[r2SCAN] La2Sn2O7 (Fd-3m): gravimetric heat capacity (T = 300 K) = 0.354 J g⁻¹ K⁻¹